We ran DFT (r2SCAN) on the (112) face of Ir2Si [Pnma] and found that its work function φ is 4.97 eV.
When the (103) face of P2Ru2Th [I4/mmm] is calculated with r2SCAN+rVV10, the work function φ is 4.03 eV.
When the (100) face of rocksalt NTh [Fm-3m] is calculated with DFT (PBE), the work function φ is 2.03 eV. In the lab, NTh (Fm-3m) shows a work function of 3.1 eV.
We ran DFT (PBE) on the (100) surface of rock-salt ScAs [Fm-3m] and found that its work function φ is 4.34 eV.
When the (10-11) face of AlB2-type Ni2Th (spin polarisation off) is calculated with r2SCAN+rVV10, the work function φ is 3.36 eV.
We ran DFT (PBE) on the (110) face of Ca3Pb [Pm-3m] and found that its work function φ is 2.15 eV.
We ran DFT (PBE) on the (11-20) face of LaTh2 [P6/mmm] and found that its work function φ is 3.38 eV.
We ran DFT (r2SCAN) on the (111) face of tetragonal As2Th and found that its work function φ is 3.86 eV.